Zr2Rb3I7 (P-1, no. 2) / hybrid DFT (HSE06) / calculated direct gap E_g^dir: 0.93 eV
Sn2CaCl6 (P42/mnm, no. 136) / hybrid DFT (HSE06) / calculated direct gap E_g^dir: 3.65 eV
Zr3Pt2CuIn2Sb (I-4m2) / hybrid DFT (HSE06) / calculated direct gap E_g^dir: 0.66 eV / calculated band gap in the presence of spin-orbit coupling: 0.46 eV
Rb3Na2CuSb2 (R-3m) / hybrid DFT (HSE06) / calculated direct gap E_g^dir: 1.94 eV / calculated band gap in the presence of spin-orbit coupling: 1.28 eV
thortveitite-type magnesium pyroarsenate (C2/m, no. 12) / DFT (r2SCAN) / calculated direct gap E_g^dir: 4.31 eV
Sc3KO5 (P-6m2, no. 187) / DFT (r2SCAN) / calculated direct gap E_g^dir: 3.93 eV
Na5Ca7Co4N12 (Pm) / hybrid DFT (HSE06) / calculated direct gap E_g^dir: 1.40 eV
MoZnBa2O6 (Fm-3m, no. 225) / hybrid DFT (HSE06) / calculated direct gap E_g^dir: 3.68 eV
HfCrCuS4 (Imma, no. 74) / hybrid DFT (HSE06) / calculated direct gap E_g^dir: 1.11 eV / calculated band gap in the presence of spin-orbit coupling: 1.11 eV
InCd3LiS5 (Pm, no. 6) / hybrid DFT (HSE06) / calculated direct gap E_g^dir: 1.96 eV / calculated band gap in the presence of spin-orbit coupling: 1.96 eV
sodium tetrathiotantalate (Na3TaS4) (P-421c, no. 114) / hybrid DFT (HSE06) / calculated direct gap E_g^dir: 3.18 eV
(H3O)Cd(HCl)I2Cl (C2/m) / hybrid DFT (HSE06) / calculated direct gap E_g^dir: 3.57 eV / calculated band gap in the presence of spin-orbit coupling: 3.15 eV
chalcopyrite MgGeSb2 / HSEsol / calculated direct gap E_g^dir: 1.04 eV / ρ: 4.63 g/cm³ / energy above the convex hull of competing phases: 89 meV per atom
sodalite-type Al6Sr4O12S / hybrid DFT (HSE06) / calculated direct gap E_g^dir: 4.49 eV
FeMgO2 (I41/amd, no. 141) / hybrid DFT (HSE06) / calculated direct gap E_g^dir: 2.94 eV / ρ: 4.80 g/cm³ / energy above the convex hull of competing phases: 9 meV per atom
Bi2Sr5S8 (C2/m, no. 12) / HSE06+D3 / calculated direct gap E_g^dir: 2.93 eV / calculated band gap in the presence of spin-orbit coupling: 2.18 eV / ρ: 4.62 g/cm³ / energy above the convex hull of competing phases: 45 meV per atom
Sc6PtCaI12 (R-3, no. 148) / hybrid DFT (HSE06) / calculated direct gap E_g^dir: 1.45 eV
Dy2CaO4 (Fd-3m, no. 227) / hybrid DFT (HSE06) (remark: 4f levels left out) / calculated direct gap E_g^dir: 5.77 eV
RbSb (P212121, no. 19) / hybrid DFT (HSE06) / calculated direct gap E_g^dir: 1.13 eV / calculated band gap in the presence of spin-orbit coupling: 1.09 eV [experimental value: band gap = 0.88 eV]
Al3In3SiS8 (P4222, no. 93) / hybrid DFT (HSE06) / calculated direct gap E_g^dir: 1.15 eV
Tl2WO4 (C2/m) / hybrid DFT (HSE06) / calculated direct gap E_g^dir: 4.39 eV
Al5Ga2Te10 (R3, no. 146) / hybrid DFT (HSE06) / calculated direct gap E_g^dir: 1.83 eV / calculated band gap in the presence of spin-orbit coupling: 1.71 eV
Ta2AcCsO7 (P4/mmm, no. 123) / hybrid DFT (HSE06) / calculated direct gap E_g^dir: 4.17 eV / calculated band gap in the presence of spin-orbit coupling: 3.87 eV
Ga7Se10 (R32, no. 155) / hybrid DFT (HSE06) / calculated direct gap E_g^dir: 2.58 eV / calculated band gap in the presence of spin-orbit coupling: 2.53 eV
Sr4Ba2C9 (C2/m, no. 12) / hybrid DFT (HSE06) / calculated direct gap E_g^dir: 1.43 eV / calculated band gap in the presence of spin-orbit coupling: 1.27 eV
Cd3TeSe2 (I-4m2) / hybrid DFT (HSE06) / calculated direct gap E_g^dir: 1.36 eV / calculated band gap in the presence of spin-orbit coupling: 1.13 eV
SnBaN2 (Cmce, no. 64) / hybrid DFT (HSE06) / calculated direct gap E_g^dir: 1.95 eV / calculated band gap in the presence of spin-orbit coupling: 1.95 eV
PaCu2KSe4 (C2/m, no. 12) / DFT (r2SCAN) / calculated direct gap E_g^dir: 0.86 eV
SnHfO4 (Pmma, no. 51) / hybrid DFT (HSE06) / calculated direct gap E_g^dir: 3.13 eV / calculated band gap in the presence of spin-orbit coupling: 3.14 eV
U2MnO6 (Immm, no. 71) / hybrid DFT (HSE06) / calculated direct gap E_g^dir: 2.64 eV / ρ: 9.41 g/cm³ / energy above the convex hull of competing phases: 71 meV per atom
In11EuGe6Te35I (P1, no. 1) / hybrid DFT (HSE06) / calculated direct gap E_g^dir: 1.39 eV
BaLa2ZnSe5 (P21/c) / hybrid DFT (HSE06) / calculated direct gap E_g^dir: 2.82 eV